Computed values

We ran transition-state theory on r2SCAN+rVV10 on the reaction Ru(dmbd)(CO)3 → Ru(dmbd)(CO)2* + CO* (Ru(dmbd)(CO)3 = tricarbonyl(2,3-dimethylbutadiene)ruthenium) on H/Ru(0001) (θ = 1 ML, fcc hollows) (1.01 nm² cell, gas at 10 Pa) (remark: this method missed its lab check on sticking probabilities; another reaction may be faster; the saddle may be that of another motion; with estimated vibrations) and found that its log10 A (s⁻¹), reaction from the adsorbed state, 250 °C is 14.5 and its log10 of the surface reaction rate constant relative to the adsorbed state, k in s⁻¹, T = 250 °C is 5.8.